Simulation summary

transition state of the gas-phase abstraction Co(Me-amd)2 + CH3 → Co(CH3NC(CH3)NCH2)(Me-amd) + CH4, triplet path; Me-amd: N,N'-dimethylacetamidinate; ωB97X-D3(BJ); distance between the C and H atoms of the bond being broken: 1.26 Å; Mayer bond order of the scissile carbon–hydrogen bond: 0.61; incipient C–H bond distance: 1.47 Å; Mayer bond order between the bond-forming C and H atoms: 0.42